First-principles data

Task: estimate the PBEsol result for tetragonal CoCuLaSi2 (space group I-4m2, #119).
Answer: density of states within about 0.2 eV of the Fermi energy 0.702 states/eV per atom, spin polarization near the Fermi level -22.49 % and maximum spin magnetic moment on a single atom 0.528 μ_B